Computed values

Formula & System & Method & Remark & Maxwellian-averaged ionization rate coefficient at an electron temperature of 2 eV [m³/s] & Maxwellian-averaged ionization rate coefficient at an electron temperature of 3 eV [m³/s] & Maxwellian-averaged ionization rate coefficient at an electron temperature of 5 eV [m³/s] & Maxwellian-averaged ionization rate coefficient at an electron temperature of 10 eV [m³/s] \\
\hline
gaseous Ni(MeCp) & name: (methylcyclopentadienyl)nickel & binary-encounter-Bethe (BEB) theory on Hartree-Fock orbitals with an ωB97M-V threshold & not checked against measurements; Hartree-Fock's electronic state may differ from DFT's & 1.4e-15 & 6.6e-15 & 3e-14 & 1.3e-13 \\
gaseous Al(SiH3)3 & name: tris(silyl)aluminium & binary-encounter-Bethe (BEB) theory on Hartree-Fock orbitals with an ωB97M-V threshold & not checked against measurements & 7.9e-16 & 5.6e-15 & 3.2e-14 & 1.5e-13 \\
gaseous Cr(CO)5 & name: pentacarbonylchromium & binary-encounter-Bethe (BEB) theory on Hartree-Fock orbitals with an ωB97M-V threshold & not checked against measurements; its ionization threshold is unsure; Hartree-Fock's electronic state may differ from DFT's & 3.8e-16 & 2.4e-15 & 1.5e-14 & 8.3e-14 \\
gaseous TeH(OMe) & name: hydrido(methoxo)tellurium & binary-encounter-Bethe (BEB) theory on Hartree-Fock orbitals with an ωB97M-V threshold & not checked against measurements & 5e-16 & 3.1e-15 & 1.7e-14 & 7.4e-14 \\
gaseous P(vinyl)3 & name: trivinylphosphine & binary-encounter-Bethe (BEB) theory on Hartree-Fock orbitals with an ωB97M-V threshold & not checked against measurements & 7.5e-16 & 5e-15 & 2.8e-14 & 1.3e-13 \\
gaseous CrOBr2 & name: dibromooxochromium & binary-encounter-Bethe (BEB) theory on Hartree-Fock orbitals with an ωB97M-V threshold & not checked against measurements; its ionization threshold is unsure; Hartree-Fock's electronic state may differ from DFT's & 2.9e-16 & 2.6e-15 & 1.7e-14 & 8.6e-14 \\
gaseous ZrHF2 & name: difluorohydridozirconium & binary-encounter-Bethe (BEB) theory on Hartree-Fock orbitals with an ωB97M-V threshold & not checked against measurements; Hartree-Fock's electronic state may differ from DFT's & 2.8e-16 & 1.7e-15 & 9e-15 & 4.3e-14 \\
gaseous AlF2Br & name: bromodifluoroaluminium & binary-encounter-Bethe (BEB) theory on Hartree-Fock orbitals with an ωB97M-V threshold & not checked against measurements & 9.3e-17 & 9.8e-16 & 7.7e-15 & 4.6e-14 \\
gaseous Pt(PF3)2 & name: bis(trifluorophosphine)platinum & binary-encounter-Bethe (BEB) theory on Hartree-Fock orbitals with an ωB97M-V threshold & not checked against measurements; Hartree-Fock's electronic state may differ from DFT's & 3.3e-16 & 2.5e-15 & 1.6e-14 & 8.7e-14 \\
gaseous Ru(N2) & name: (dinitrogen)ruthenium & binary-encounter-Bethe (BEB) theory on Hartree-Fock orbitals with an ωB97M-V threshold & not checked against measurements; Hartree-Fock's electronic state may differ from DFT's & 1.1e-15 & 5.5e-15 & 2.4e-14 & 9e-14 \\
gaseous SnHMe2 & name: hydridodimethyltin & binary-encounter-Bethe (BEB) theory on Hartree-Fock orbitals with an ωB97M-V threshold & not checked against measurements & 6.7e-16 & 3.8e-15 & 2e-14 & 8.8e-14 \\
gaseous MnCp2 & name: bis(cyclopentadienyl)manganese & binary-encounter-Bethe (BEB) theory on Hartree-Fock orbitals with an ωB97M-V threshold & not checked against measurements; its ionization threshold is unsure; Hartree-Fock's electronic state may differ from DFT's; a ground state's spin is unsure & 1.9e-15 & 9.3e-15 & 4.4e-14 & 1.9e-13 \\
gaseous SiHF2Br & name: bromodifluorosilane & binary-encounter-Bethe (BEB) theory on Hartree-Fock orbitals with an ωB97M-V threshold & not checked against measurements & 1.2e-16 & 1.1e-15 & 8.5e-15 & 4.9e-14 \\
gaseous RuOCl & name: chlorooxoruthenium & binary-encounter-Bethe (BEB) theory on Hartree-Fock orbitals with an ωB97M-V threshold & not checked against measurements; its ionization threshold is unsure; Hartree-Fock's electronic state may differ from DFT's; a ground state's spin is unsure & 1.7e-16 & 1.6e-15 & 1.1e-14 & 5.9e-14 \\
gaseous Ta(NtBu)H3 & name: (tert-butylimido)trihydridotantalum & binary-encounter-Bethe (BEB) theory on Hartree-Fock orbitals with an ωB97M-V threshold & not checked against measurements; Hartree-Fock's electronic state may differ from DFT's & 4.4e-16 & 3.7e-15 & 2.5e-14 & 1.3e-13 \\
gaseous RuBr(CO)2 & name: bromodicarbonylruthenium & binary-encounter-Bethe (BEB) theory on Hartree-Fock orbitals with an ωB97M-V threshold & not checked against measurements; Hartree-Fock's electronic state may differ from DFT's & 4.3e-16 & 3.2e-15 & 1.9e-14 & 9.5e-14 \\
gaseous SF4Br & name: bromotetrafluorosulfur & binary-encounter-Bethe (BEB) theory on Hartree-Fock orbitals with an ωB97M-V threshold & not checked against measurements; a species has a lower, rearranged form & 1.6e-16 & 1.4e-15 & 9.6e-15 & 5.5e-14 \\
gaseous HfHCl3 & name: trichlorohydridohafnium & binary-encounter-Bethe (BEB) theory on Hartree-Fock orbitals with an ωB97M-V threshold & not checked against measurements; Hartree-Fock's electronic state may differ from DFT's & 1.5e-16 & 1.8e-15 & 1.5e-14 & 8.6e-14 \\
gaseous Fe(C6H6) & name: (benzene)iron & binary-encounter-Bethe (BEB) theory on Hartree-Fock orbitals with an ωB97M-V threshold & not checked against measurements; Hartree-Fock's electronic state may differ from DFT's; spin-contaminated & 2e-15 & 8.4e-15 & 3.5e-14 & 1.4e-13 \\
gaseous GeMe3Et & name: ethyltrimethylgermane & binary-encounter-Bethe (BEB) theory on Hartree-Fock orbitals with an ωB97M-V threshold & not checked against measurements & 3.6e-16 & 3.1e-15 & 2.2e-14 & 1.2e-13 \\
gaseous ZrCl4(py) & name: tetrachloro(pyridine)zirconium & binary-encounter-Bethe (BEB) theory on Hartree-Fock orbitals with an ωB97M-V threshold & not checked against measurements; Hartree-Fock's electronic state may differ from DFT's & 4e-16 & 4.1e-15 & 3.1e-14 & 1.7e-13 \\
gaseous Ta(NMe2)3 & name: tris(dimethylamido)tantalum & binary-encounter-Bethe (BEB) theory on Hartree-Fock orbitals with an ωB97M-V threshold & not checked against measurements; Hartree-Fock's electronic state may differ from DFT's & 4.9e-15 & 1.8e-14 & 6.4e-14 & 2.4e-13 \\
gaseous SiOBr & name: bromooxosilicon & binary-encounter-Bethe (BEB) theory on Hartree-Fock orbitals with an ωB97M-V threshold & not checked against measurements & 1.5e-16 & 1.4e-15 & 9.8e-15 & 5.3e-14 \\
gaseous SnF3 & name: tin trifluoride & binary-encounter-Bethe (BEB) theory on Hartree-Fock orbitals with an ωB97M-V threshold & not checked against measurements & 3.1e-17 & 3.5e-16 & 3.4e-15 & 2.5e-14 \\
gaseous OsBr3 & name: osmium tribromide & binary-encounter-Bethe (BEB) theory on Hartree-Fock orbitals with an ωB97M-V threshold & not checked against measurements; Hartree-Fock's electronic state may differ from DFT's & 4e-16 & 3.5e-15 & 2.4e-14 & 1.2e-13 \\
gaseous CFCl2I & name: dichlorofluoroiodomethane & binary-encounter-Bethe (BEB) theory on Hartree-Fock orbitals with an ωB97M-V threshold & not checked against measurements & 3.4e-16 & 2.8e-15 & 1.8e-14 & 9.2e-14 \\
gaseous SiMe2Br2 & name: dibromodimethylsilane & binary-encounter-Bethe (BEB) theory on Hartree-Fock orbitals with an ωB97M-V threshold & not checked against measurements & 3.6e-16 & 3.2e-15 & 2.2e-14 & 1.2e-13 \\
gaseous TiI2 & name: titanium diiodide & binary-encounter-Bethe (BEB) theory on Hartree-Fock orbitals with an ωB97M-V threshold & not checked against measurements; Hartree-Fock's electronic state may differ from DFT's & 1.6e-15 & 9.2e-15 & 4.3e-14 & 1.6e-13 \\
gaseous Nb(NH2)4 & name: tetraamidoniobium & binary-encounter-Bethe (BEB) theory on Hartree-Fock orbitals with an ωB97M-V threshold & not checked against measurements; Hartree-Fock's electronic state may differ from DFT's & 8.5e-16 & 4.8e-15 & 2.5e-14 & 1.1e-13 \\
gaseous As(tBu)Cl2 & name: (tert-butyl)dichloroarsine & binary-encounter-Bethe (BEB) theory on Hartree-Fock orbitals with an ωB97M-V threshold & not checked against measurements & 3.9e-16 & 3.4e-15 & 2.4e-14 & 1.3e-13 \\
gaseous AlCl(NH2) & name: amidochloroaluminium & binary-encounter-Bethe (BEB) theory on Hartree-Fock orbitals with an ωB97M-V threshold & not checked against measurements & 4.2e-16 & 2.7e-15 & 1.5e-14 & 6.9e-14 \\
gaseous MoCpCl(CO)3 & name: tricarbonylchloro(cyclopentadienyl)molybdenum & binary-encounter-Bethe (BEB) theory on Hartree-Fock orbitals with an ωB97M-V threshold & not checked against measurements; Hartree-Fock's electronic state may differ from DFT's & 8.7e-16 & 5.8e-15 & 3.4e-14 & 1.7e-13 \\